DFT (r2SCAN) gives La3Tc2O10 (C2/m) a shortest Tc–O distance of 1.85 angstrom and a shortest La–O distance of 2.39 angstrom.

DFT (r2SCAN) gives AlNbTa14 (Cmmm, No. 65) a shortest Ta–Nb distance of 2.81 angstrom, a nearest-neighbour Ta–Ta distance of 2.84 angstrom and a shortest Ta–Al distance of 2.86 angstrom.

DFT (r2SCAN) gives Ga2CuRhLa (P4/nmm, No. 129) a shortest Cu–Ga distance of 2.46 angstrom, a shortest Rh–Ga distance of 2.51 angstrom and a shortest La–Rh distance of 3.27 angstrom.

DFT (r2SCAN) gives Zn2Ba2SbAsF2 (P4mm, No. 99) a shortest Zn–As distance of 2.62 angstrom, a shortest Ba–F distance of 2.63 angstrom and a shortest Zn–Sb distance of 2.72 angstrom.

DFT (r2SCAN) gives AlAgZr2 (I4/mmm, No. 139) a shortest Zr–Ag distance of 2.99 angstrom and a shortest Zr–Al distance of 2.99 angstrom.

DFT (r2SCAN) predicts that Pt6Rh5Co (Immm, No. 71) has a shortest Rh–Pt distance of 2.68 angstrom, a shortest Co–Pt distance of 2.70 angstrom and a nearest-neighbour Rh–Rh distance of 2.70 angstrom.

r2SCAN+rVV10 predicts that Ir2Ac4S (R-3m, No. 166) has a shortest Ac–Ir distance of 2.92 angstrom and a shortest Ac–S distance of 3.18 angstrom.

DFT (r2SCAN) gives Fe2Rh3Pt2 (Cmmm) a shortest Fe–Pt distance of 2.63 angstrom, a shortest Fe–Rh distance of 2.65 angstrom and a nearest-neighbour Rh–Rh distance of 2.69 angstrom.

DFT (r2SCAN) gives Y8CSe3S4 (R-3m, No. 166) a shortest Y–C distance of 2.55 angstrom, a shortest Y–S distance of 2.72 angstrom and a shortest Y–Se distance of 2.86 angstrom.

DFT (r2SCAN) predicts that Ru2Sc2C3 (C2/m, No. 12) has a shortest Ru–C distance of 1.96 angstrom and a shortest Sc–C distance of 2.26 angstrom.

r2SCAN+U predicts that Fe3LiO4 (P-1, No. 2) has a shortest Li–O distance of 2.00 angstrom and a shortest Fe–O distance of 2.06 angstrom.

r2SCAN+rVV10 predicts that GaAgIBr3 (P1, No. 1) has a shortest Ga–Br distance of 2.35 angstrom, a shortest Ga–I distance of 2.55 angstrom and a shortest Ag–Br distance of 2.69 angstrom.

DFT (r2SCAN) predicts that AuRh5La8 (I-4, No. 82) has a shortest La–Rh distance of 2.78 angstrom and a shortest La–Au distance of 3.01 angstrom.

DFT (r2SCAN) predicts that GaPt2BaGe (I4mm, No. 107) has a shortest Pt–Ge distance of 2.50 angstrom, a shortest Pt–Ga distance of 2.52 angstrom and a shortest Ba–Pt distance of 3.53 angstrom.

DFT (r2SCAN) gives Ho2Sc2BCl5 (C2/m) a shortest Sc–B distance of 2.31 angstrom, a shortest Ho–B distance of 2.50 angstrom, a shortest Sc–Cl distance of 2.59 angstrom and a shortest Ho–Cl distance of 2.72 angstrom.

DFT (r2SCAN) gives Ga5AuCo4 (P4/mmm, No. 123) a shortest Co–Ga distance of 2.46 angstrom and a shortest Au–Ga distance of 2.87 angstrom.

DFT (r2SCAN) predicts that Au2PdBa8P (P2/m, No. 10) has a shortest Ba–P distance of 3.16 angstrom, a shortest Ba–Pd distance of 3.19 angstrom and a shortest Ba–Au distance of 3.28 angstrom.

r2SCAN+U+rVV10 gives Fe2KI8 (C2/m, No. 12) a shortest Fe–I distance of 2.54 angstrom and a shortest K–I distance of 3.48 angstrom.

DFT (r2SCAN) gives Hg2CaCs3F9 (P-3m1, No. 164) a shortest Ca–F distance of 2.24 angstrom, a shortest Hg–F distance of 2.30 angstrom and a shortest Cs–F distance of 3.19 angstrom.

DFT (r2SCAN) gives Ti4Mn3Ru (P4/mmm) a shortest Ti–Mn distance of 2.58 angstrom and a shortest Ti–Ru distance of 2.64 angstrom.

DFT (r2SCAN) predicts that Ag4LaBa3 (P4/mmm, No. 123) has a nearest-neighbour Ag–Ag distance of 3.17 angstrom, a shortest La–Ag distance of 3.25 angstrom and a shortest Ba–Ag distance of 3.49 angstrom.

DFT (r2SCAN) gives V4GaAl4 (I4/mmm) a shortest V–Al distance of 2.67 angstrom and a shortest Ga–Al distance of 2.73 angstrom.

DFT (r2SCAN) predicts that AuPdLa (P-62m, No. 189) has a shortest Pd–Au distance of 2.86 angstrom and a shortest La–Pd distance of 2.96 angstrom.

DFT (r2SCAN) gives Ir3RuLa2P4 (P-4m2, No. 115) a shortest Ir–P distance of 2.36 angstrom, a shortest Ru–P distance of 2.45 angstrom and a shortest La–P distance of 3.11 angstrom.